Simulation summary

Ca2Y3Ge3 [P6_3/mcm], ion: Ca, by: vacancy, directions: 1 / r²SCAN (on a learned potential's structures, which DFT didn't relax again where its forces were small, with any size correction from that potential's own relaxations) / migration energy for vacancy-mediated Ca diffusion along the most favorable pathway 0.85 eV